HSE06 on r2SCAN geometries predicts that slip by 1/3[-12-10] on (10-10) in CdS (P63mc) (between atomic planes 2.35 Å apart, under 2% tensile biaxial strain in the plane) (remark: not checked against measurements) has a unstable stacking fault energy (relaxed only along the normal) of 676 mJ/m².
DFT-r2SCAN gives shear displacement of 1/3[-12-10] across the (10-10) slip plane in GaAs (P6_3mc) (between atomic planes 2.31 Å apart) (remark: not checked against measurements) a unstable stacking fault energy (relaxed only along the normal) of 1288 mJ/m², a fraction of the slip at the energy's maximum (relaxed only along the normal) of 0.5 and a greatest restoring stress (relaxed only along the normal) of 10.87 GPa.
LDA on r2SCAN geometries predicts that slip by [10-1] on (101) in SnO2 (P42/mnm) (between atomic planes 1.03 Å apart) (remark: not checked against measurements) has a unstable stacking fault energy (also relaxed sideways) of 3127 mJ/m².
DFT-r2SCAN gives shear displacement of 1/3[-12-10] across the (10-10) slip plane in Os (P6_3/mmc) (under 2% compressive biaxial strain in the plane) (remark: not checked against measurements) a unstable stacking fault energy (also relaxed sideways) of 1358 mJ/m² and a fraction of the slip at the energy's maximum (also relaxed sideways) of 0.34.
PBEsol on r2SCAN geometries predicts that shear displacement of 1/2[1-10] across the (111) slip plane in InP (F-43m) (in the shuffle set, with 2×10²⁰ free electrons per cm³) (remark: not checked against measurements) has a unstable stacking fault energy (relaxed only along the normal) of 864 mJ/m².
PBEsol on r2SCAN geometries gives shear displacement of 1/3[-1-123] across the (11-22) slip plane in CdSe (P6_3mc) (between atomic planes 1.39 Å apart) (remark: not checked against measurements) a unstable stacking fault energy (relaxed only along the normal) of 865 mJ/m².
DFT-r2SCAN gives shear displacement of 1/2[1-10] across the (111) slip plane in GaP (F-43m) (in the shuffle set, under 3% tensile strain along the plane's normal, counting the work against that constant stress) (remark: not checked against measurements) a unstable stacking fault energy (also relaxed sideways) of 1462 mJ/m² and a fraction of the slip at the energy's maximum (also relaxed sideways) of 0.5.
HSE06 on r2SCAN geometries predicts that shear displacement of 1/2[1-10] across the (110) slip plane in C (Fd-3m) (remark: not checked against measurements) has a unstable stacking fault energy (relaxed only along the normal) of 13266 mJ/m².
PBEsol on r2SCAN geometries gives shear displacement of 1/6[11-2] across the (111) slip plane in BN (F-43m) (in the glide set, under 3% compressive strain along the plane's normal, counting the work against that constant stress) (remark: not checked against measurements) a unstable stacking fault energy (relaxed only along the normal) of 3872 mJ/m² and a fault energy after the whole slip (relaxed only along the normal) of 311 mJ/m².
DFT-r2SCAN predicts that slip by 1/3[-1-123] on (11-22) in Sc (P63/mmc) (remark: not checked against measurements) has a unstable stacking fault energy (relaxed only along the normal) of 856 mJ/m², a fraction of the slip at the energy's maximum (relaxed only along the normal) of 0.69 and a greatest restoring stress (relaxed only along the normal) of 7.89 GPa.
PBEsol on r2SCAN geometries gives shear displacement of 1/2[1-10] across the (111) slip plane in CoSi2 (Fm-3m) (between atomic planes 1.49 Å apart, under 2% compressive biaxial strain in the plane) (remark: not checked against measurements) a unstable stacking fault energy (relaxed only along the normal) of 2200 mJ/m².
DFT-r2SCAN gives shear displacement of 1/2[1-10] across the (110) slip plane in BeTe (F-43m) (remark: not checked against measurements) a unstable stacking fault energy (relaxed only along the normal) of 1235 mJ/m², a fraction of the slip at the energy's maximum (relaxed only along the normal) of 0.5 and a greatest restoring stress (relaxed only along the normal) of 11.90 GPa.
LDA on r2SCAN geometries predicts that shear displacement of 1/2[1-10] across the (110) slip plane in Ag (Fm-3m) (remark: not checked against measurements) has a unstable stacking fault energy (relaxed only along the normal) of 544 mJ/m².
HSE06 on r2SCAN geometries predicts that slip by [010] on (100) in Ga2O3 (C2/m) (between atomic planes 1.82 Å apart, axes b < c < a) (remark: not checked against measurements) has a unstable stacking fault energy (also relaxed sideways) of 1098 mJ/m².
PBEsol on r2SCAN geometries gives slip by 1/3[-12-10] on (10-10) in ZnO (P63mc) (between atomic planes 0.93 Å apart, between its closer planes) (remark: not checked against measurements) a unstable stacking fault energy (relaxed only along the normal) of 1563 mJ/m².
HSE06 on r2SCAN geometries gives shear displacement of 1/2[1-10] across the (110) slip plane in AlAs (F-43m) (remark: not checked against measurements) a unstable stacking fault energy (also relaxed sideways) of 1544 mJ/m².
RPBE on r2SCAN geometries predicts that shear displacement of 1/2[1-10] across the (110) slip plane in Ir (Fm-3m) (remark: not checked against measurements) has a unstable stacking fault energy (relaxed only along the normal) of 1289 mJ/m².
HSE06 on r2SCAN geometries gives shear displacement of 1/2[1-10] across the (111) slip plane in CdTe (F-43m) (in the shuffle set, with 2×10²⁰ free electrons per cm³) (remark: not checked against measurements) a unstable stacking fault energy (relaxed only along the normal) of 494 mJ/m².
DFT-r2SCAN predicts that slip by [010] on (001) in TiSi2 (Fddd) (between atomic planes 2.13 Å apart, axes b < a < c) (remark: not checked against measurements) has a unstable stacking fault energy (relaxed only along the normal) of 2074 mJ/m², a fraction of the slip at the energy's maximum (relaxed only along the normal) of 0.31 and a greatest restoring stress (relaxed only along the normal) of 22.95 GPa.
LDA on r2SCAN geometries gives shear displacement of 1/2[110] across the (001) slip plane in PtAl2 (Fm-3m) (between atomic planes 1.48 Å apart) (remark: not checked against measurements) a unstable stacking fault energy (relaxed only along the normal) of 2104 mJ/m².
PBEsol on r2SCAN geometries predicts that shear displacement of 1/2[1-10] across the (111) slip plane in Pb (Fm-3m) (remark: not checked against measurements) has a unstable stacking fault energy (also relaxed sideways) of 52.3 mJ/m².
HSE06 on r2SCAN geometries predicts that shear displacement of 1/2[1-10] across the (111) slip plane in InSb (F-43m) (in the shuffle set, under 2% tensile biaxial strain in the plane) (remark: not checked against measurements; the cell has little or no gap) has a unstable stacking fault energy (relaxed only along the normal) of 805 mJ/m².
LDA on r2SCAN geometries gives slip by 1/2[1-11] on (110) in FeAl (Pm-3m) (remark: not checked against measurements) a unstable stacking fault energy (also relaxed sideways) of 883 mJ/m².
LDA on r2SCAN geometries gives slip by 1/3[-12-10] on (10-10) in GaN (P63mc) (between atomic planes 1.84 Å apart, with 2×10²⁰ free electrons per cm³) (remark: not checked against measurements) a unstable stacking fault energy (relaxed only along the normal) of 2484 mJ/m².
LDA on r2SCAN geometries gives shear displacement of 1/3[-12-10] across the (10-10) slip plane in Hf (P6_3/mmc) (under 2% compressive biaxial strain in the plane) (remark: not checked against measurements) a unstable stacking fault energy (relaxed only along the normal) of 200 mJ/m².
RPBE on r2SCAN geometries predicts that shear displacement of 1/3[2-1-10] across the (01-11) slip plane in MoP (P-6m2) (remark: not checked against measurements) has a unstable stacking fault energy (also relaxed sideways) of 1826 mJ/m².
DFT-r2SCAN predicts that slip by [001] on (110) in IrAl (Pm-3m) (remark: not checked against measurements) has a unstable stacking fault energy (relaxed only along the normal) of 1998 mJ/m², a fraction of the slip at the energy's maximum (relaxed only along the normal) of 0.5 and a greatest restoring stress (relaxed only along the normal) of 21.38 GPa.
PBEsol on r2SCAN geometries predicts that slip by [100] on (010) in NbP (I41md) (between atomic planes 1.67 Å apart) (remark: not checked against measurements) has a unstable stacking fault energy (relaxed only along the normal) of 2689 mJ/m².
DFT-r2SCAN gives slip by 1/3[1-100] on (0001) in Y (P63/mmc) (remark: not checked against measurements) a unstable stacking fault energy (relaxed only along the normal) of 198 mJ/m², a fraction of the slip at the energy's maximum (relaxed only along the normal) of 0.6, a greatest restoring stress (relaxed only along the normal) of 2.55 GPa and a fault energy after the whole slip (relaxed only along the normal) of 140 mJ/m².
LDA on r2SCAN geometries gives shear displacement of 1/3[1-100] across the (0001) slip plane in Re (P6_3/mmc) (under 3% tensile strain along the plane's normal, counting the work against that constant stress) (remark: not checked against measurements; the crystal is soft or unstable, so it depends on the cell's height) a unstable stacking fault energy (relaxed only along the normal) of 643 mJ/m² and a fault energy after the whole slip (relaxed only along the normal) of 203 mJ/m².
LDA on r2SCAN geometries gives shear displacement of 1/3[-1100] across the (0001) slip plane in SiC (P6_3mc) (4H polytype, in the glide set, under 2% compressive biaxial strain in the plane) (remark: not checked against measurements) a unstable stacking fault energy (relaxed only along the normal) of 3409 mJ/m² and a fault energy after the whole slip (relaxed only along the normal) of 21.1 mJ/m².
LDA on r2SCAN geometries predicts that shear displacement of 1/3[-12-10] across the (10-10) slip plane in Zr (P6_3/mmc) (under 2% tensile biaxial strain in the plane) (remark: not checked against measurements) has a unstable stacking fault energy (also relaxed sideways) of 285 mJ/m².